DFT results

Re2W5 (C2/m, #12) / EAM (force field) / atomic volume: 15.0 Å³ per atom
In3AsSb2 (P-3m1) / DFT (PBEsol) / atomic volume: 25.8 Å³ per atom